Within DFT (PBEsol), In_As× (site 4 of 8) in In3AlAs4 (Cm) (48-atom cell, from the pure elements) (remark: doubtful: it relaxed to a cell whose proportions differ from the given one's by over 8%) is found to have an E_form of 2.0 eV.
TiNbGaC (P63mc) was studied in HSE06 hybrid DFT, where its DOS within ~0.4 eV of EF equals 0.243 states/eV per atom, its GH equals 124.2 GPa, its modulus of elasticity (Hill average) equals 302.9 GPa, its elastic stiffness constant C11 equals 351.9 GPa, its elastic stiffness constant C12 equals 103.0 GPa and its elastic stiffness constant C13 equals 104.1 GPa.
As_i× in GaAl5As6 (P2) (24-atom cell, from the pure elements) was studied in DFT (PBEsol), where its E_form equals 3.3 eV.
LaNi2Al3 (P6/mmm) was studied in v2-sregTM, where its DOS within ~0.4 eV of EF equals 0.652 states/eV per atom.